Simulation summary

Compound & Space group & Case & Method & Remark & Result \\
\hline
HfZrO4 & Pc & Sc on Hf's site next to a vacancy of O, polar orthorhombic phase, Hf and Zr in alternate (001) planes, charge 0, spin 1/2, on the O site with 2 Hf and 1 Zr at a mean 2.11 Å, about C1 symmetry & r2SCAN on HSE06 geometries & - & spin population summed over all Hf atoms 0.16 electrons; spin population summed over all O atoms 0.35 electrons; spin population summed over all Sc atoms 0.20 electrons; spin population summed over all Zr atoms 0.29 electrons \\
hafnium silicate & I4$_1$/amd & nearest-neighbor Ti$_{\mathrm{Hf}}$–P$_{\mathrm{Si}}$ pair, q = -2, S = 1/2, approximately C1 symmetry & hybrid DFT (HSE06) & - & spin population summed over all Hf atoms 0.01 electrons; spin population summed over all O atoms 0.07 electrons; spin population summed over all P atoms 0.00 electrons; spin population summed over all Si atoms 0.00 electrons; spin population summed over all Ti atoms 0.92 electrons \\
monoclinic ZrO2 & P21/c & Hf on Zr's site next to Ta on Zr's site, charge 0, spin 1/2, about C1 symmetry & PBEsol on HSE06 geometries & - & spin population summed over all Hf atoms 0.00 electrons; spin population summed over all O atoms 0.28 electrons; spin population summed over all Ta atoms 0.47 electrons; spin population summed over all Zr atoms 0.25 electrons \\
monoclinic hafnia & - & nearest-neighbor Ta$_{\mathrm{Hf}}$–Mg$_{\mathrm{Hf}}$ pair, q = 0, S = 1/2, approximately C1 symmetry & PBEsol on HSE06 geometries & this charge is never the stable one & spin population summed over all Hf atoms -0.03 electrons; spin population summed over all Mg atoms 0.00 electrons; spin population summed over all O atoms 1.04 electrons; spin population summed over all Ta atoms 0.00 electrons \\
A-lanthana & - & nearest-neighbor Sr$_{\mathrm{La}}$–Hf$_{\mathrm{La}}$ pair, q = +1, S = 1/2, approximately C1 symmetry & r2SCAN on HSE06 geometries & a lower, rearranged state exists & spin population summed over all Hf atoms -0.01 electrons; spin population summed over all La atoms -0.01 electrons; spin population summed over all O atoms 1.02 electrons; spin population summed over all Sr atoms 0.00 electrons \\